Simulation summary

tetragonal Fr2SnCl4 (I4/mmm)
functional: r2SCAN+rVV10 shifted to the HSE06 gap
ordinary refractive index at 589 nm: 2.69
refractive index for 589 nm light polarised parallel to the c-axis: 1.90